DFT results

Ba-substituted polar orthorhombic ZrO2 with Ba on 3.12% of cation sites and 1.56% of the O sites vacant to compensate it, biaxially strained (-3%) (111) film, single Zr31BaO63 SQS, coherent polarization reversal, O-crossing path through Pbcm (cation planes traversed)
functional: DFT (r2SCAN)
remark: the same calculation in r2SCAN+rVV10 missed its lab check; real films switch at far lower fields
intrinsic coercive field from the path's steepest slope (forward): 13.2 MV/cm
intrinsic coercive field from the path's steepest slope (backward): 15.3 MV/cm

a single W adatom on W(110) with Sn in a quarter of its top layer
functional: DFT-PBEsol
remark: the same calculation in r2SCAN+rVV10 missed its lab check on metal adatoms; the added element's arrangement is assumed
adsorption energy from the free atom (negative if bound): -6.694 eV